RuIr [R-3m], Pt substituting for Ru, 1 in 16
functional: PET-OMAD-S (machine-learned potential)
energy of substitution: -0.03 eV

ordered TiSi0.5Ge0.5 [No. 10], Ga-on-Ge substitution (Ga_{Ge}), 1 in every 6, with +1.5% equibiaxial strain parallel to (001) in the ordered crystal's frame
functional: DFT-PBE
remark: doubtful: it includes the strain energy of another functional's geometry
energy of substitution: -0.10 eV

Ge [No. 164], substitutional In (In_{Ge}), 1-in-36 doping, with -2% equibiaxial strain parallel to (0001)
functional: DFT-PBE
energy of substitution: 0.68 eV

LaScTa2O8 [P1], P substituting for O (site 3 of 8), 1 in 16
functional: DFT-PBEsol
energy of substitution: 6.06 eV